First-principles data

Crystal, Symmetry, Method, Energy of formation [eV per atom]
Ti5O8(SO4)2, I222, HSE06 hybrid DFT, -2.51
RbHgCl3, R-3c, r2SCAN meta-GGA, -1.32